[DFT-LDA] OsRu3B8 (space group Amm2), neutral Ru vacancy (site 2 of 2), 36-atom cell: mean density of states in a window of roughly ±0.4 eV centred on EF = 0.217 states/eV per atom
[DFT (PBEsol)] ordered Cs₀.₅Rb₀.₅SbO₃ (space group No. 225), Sr-for-Rb substitution (Sr_Rb), 1/4 substitution: mean density of states in a window of roughly ±0.4 eV centred on EF = 0.054 states/eV per atom
[r²SCAN+rVV10] B1 In1 P2 (space group No. 156), neutral missing P atom (v_P) (4-fold site), supercell of 36 atoms: mean density of states in a window of roughly ±0.4 eV centred on EF = 0.118 states/eV per atom
[DFT (PBE)] tetragonal Nb₄N₃: mean density of states in a window of roughly ±0.4 eV centred on EF = 0.392 states/eV per atom
[DFT (PBEsol)] Ag1 Au4 Y1 (space group No. 216), Cd-for-Au substitution (Cd_Au), 1/16 substitution: mean density of states in a window of roughly ±0.4 eV centred on EF = 0.469 states/eV per atom
[revPBE] Al1 La1 Ru1 (space group No. 74), neutral antisite Al on the Ru sublattice (Al_Ru), +2.25% biaxial strain in the (001) plane of the ordered structure, 24-atom supercell: mean density of states in a window of roughly ±0.4 eV centred on EF = 0.692 states/eV per atom
[revPBE] ordered Ta₀.₅Nb₀.₅C (space group No. 166), N-for-C substitution (N_C), 1/14 substitution: mean density of states in a window of roughly ±0.4 eV centred on EF = 0.331 states/eV per atom
[DFT-LDA] ScZrGa2Ge2 (space group Amm2), neutral Sc-on-Ge antisite (next to 4 Ga, 2 Ge, 4 Sc and 2 Zr), 36-atom cell: mean density of states in a window of roughly ±0.4 eV centred on EF = 0.483 states/eV per atom
[DFT (PBEsol)] LaB6 (space group Pm-3m), neutral B interstitial, 28-atom cell: mean density of states in a window of roughly ±0.4 eV centred on EF = 0.135 states/eV per atom
[PBE+D3(BJ)] Pt2 Se6 Sn1 (space group No. 148), neutral antisite Sn on the Se sublattice (Sn_Se), supercell of 36 atoms: mean density of states in a window of roughly ±0.4 eV centred on EF = 0.244 states/eV per atom
[rVV10] Se4 Te2 Zr3 (space group No. 156): mean density of states in a window of roughly ±0.4 eV centred on EF = 0.210 states/eV per atom
[DFT (PBEsol)] α-ThSi₂: mean density of states in a window of roughly ±0.4 eV centred on EF = 0.681 states/eV per atom
[vdW-DF-cx] Mo3VS8 (space group Pmm2): mean density of states in a window of roughly ±0.4 eV centred on EF = 0.243 states/eV per atom
[LAK] anti-NiAs-type NbN: mean density of states in a window of roughly ±0.4 eV centred on EF = 0.171 states/eV per atom
[DFT (PBEsol)] Ga1 P6 Sb1 (space group No. 160), at a (0001) biaxial strain of +2%, indices referred to the ordered structure's axes: mean density of states in a window of roughly ±0.4 eV centred on EF = 0.194 states/eV per atom
[optB86b-vdW] N1 W1 (space group No. 156), O-for-N substitution (O_N), biaxial ε∥ = +1.2% on (0001), doping level 1/18: mean density of states in a window of roughly ±0.4 eV centred on EF = 0.470 states/eV per atom
[DFT (PBE)] Bi1 Rb3 (space group No. 194), neutral missing Bi atom (v_Bi), supercell of 24 atoms: mean density of states in a window of roughly ±0.4 eV centred on EF = 0.288 states/eV per atom
[WC] CoNiSi4 (space group R-3m), neutral Ni-on-Si antisite (10-fold site), 24-atom cell: mean density of states in a window of roughly ±0.4 eV centred on EF = 0.349 states/eV per atom
[r2SCAN meta-GGA] Ag1 Au1 Mg6 (space group No. 123): mean density of states in a window of roughly ±0.4 eV centred on EF = 0.314 states/eV per atom
[DFT (PBEsol)] hP12-WB₂, Cl-for-B substitution (Cl_B) (site 1 of 3), 1/32 substitution: mean density of states in a window of roughly ±0.4 eV centred on EF = 0.304 states/eV per atom
[DFT (PBE)] Mo (space group No. 229), substitutional Mn dopant (Mn_Mo), 1/32 substitution: mean density of states in a window of roughly ±0.4 eV centred on EF = 0.708 states/eV per atom, spin polarization around the Fermi energy = 6.63 %, M_tot per cell = 2.723 Bohr magnetons, maximum site-projected spin moment = 2.476 Bohr magnetons
[DFT (PBEsol)] cubic Laves phase NbCo₂: mean density of states in a window of roughly ±0.4 eV centred on EF = 1.567 states/eV per atom, spin polarization around the Fermi energy = -6.09 %
[r2SCAN meta-GGA] Al9 Nb2 Ta1 (space group No. 71), neutral missing Nb atom (v_Nb), supercell of 36 atoms: mean density of states in a window of roughly ±0.4 eV centred on EF = 0.200 states/eV per atom
[r2SCAN meta-GGA] Ge (space group No. 206): mean density of states in a window of roughly ±0.4 eV centred on EF = 0.149 states/eV per atom
[PBE+D3(BJ)] Hf2 S5 Se1 Ta1 (space group No. 156), neutral missing S atom (v_S) (site 5 of 5), supercell of 36 atoms: mean density of states in a window of roughly ±0.4 eV centred on EF = 0.246 states/eV per atom
[PBE+D3(BJ)] As2 Cu4 Sr1 (space group No. 166), neutral missing Cu atom (v_Cu) (next to 4 As and 6 Cu), supercell of 28 atoms: mean density of states in a window of roughly ±0.4 eV centred on EF = 0.246 states/eV per atom
[PW91] Nb1 S2, free-standing 2D crystal: mean density of states in a window of roughly ±0.4 eV centred on EF = 0.507 states/eV per atom
[DFT (PBE)] Ag3 Cu2 In1 (space group No. 187), neutral antisite Cu on the Ag sublattice (Cu_Ag) (next to 12 Ag), supercell of 24 atoms: mean density of states in a window of roughly ±0.4 eV centred on EF = 0.294 states/eV per atom
[RPBE] Co1 Ni1 Si6 Ti1 (space group No. 156): mean density of states in a window of roughly ±0.4 eV centred on EF = 0.294 states/eV per atom
[DFT (PBEsol)] P2 Zr1 (space group No. 62): mean density of states in a window of roughly ±0.4 eV centred on EF = 0.182 states/eV per atom
[DFT-LDA] Li4Mg3Cd (space group R-3m): mean density of states in a window of roughly ±0.4 eV centred on EF = 0.366 states/eV per atom
[r²SCAN+SOC] ordered Ta₀.₂Nb₀.₈N (space group No. 187), C-for-N substitution (C_N) (site 3 of 3), x_C = 5%: mean density of states in a window of roughly ±0.4 eV centred on EF = 0.199 states/eV per atom